First-principles data

crystal & case & theory & remark & C_Q (e²qQ/h) of ¹¹⁵In [MHz] \\
\hline
amorphous oxide of In and Zn in the atomic ratio 1:2 & In atom (bonded to 6 O; 3.95 Å from the defect) at an O vacancy with one H 2.4 Å away (charge -1; as H on metal; the missing O was bonded to 2 In and 2 Zn; the metals nearest to the vacant site are In at 1.8 Å, Zn at 2.2 Å, In at 2.4 Å, Zn at 2.4 Å and Zn at 3.5 Å) & LAK on r²SCAN geometries & such values missed their lab check, which had only other elements; a learned potential made the glass; it may ionize in a larger cell; metals trap two of the electrons, and in HSE06 such forms are almost never as stable as charge +1 & 190 \\